Calculated properties

hexagonal MgTi$_2$B$_6$ (space group #191) / GGA-PBE / magnetic moment per atom: 0.00 Bohr magnetons per atom
layered LiCrO$_2$ (space group #166) / r²SCAN / mass density: 4.36 g/cm³ / cohesive energy (E$_{coh}$): 5.12 eV/atom